HSE predicts that the (100) Ti4N5 surface (I4/m, No. 87) (13.2-Å-thick slab) (remark: doubtful: it includes the strain energy of another functional's geometry) has a surface energy per unit area of 1.44 J m⁻².